Calculated properties

[r2SCAN+U] Cu2CoO4 (Fd-3m, #227): bulk modulus K = 184 GPa
[r²SCAN] Nd4InSe3 (I4/mmm, #139): bulk modulus K = 67 GPa
[DFT-LDA] Zr5N6 (C2/m, #12): bulk modulus K = 236 GPa
[r2SCAN+rVV10] Rb2Cu2SnTe4 (Fmm2, #42): bulk modulus K = 26 GPa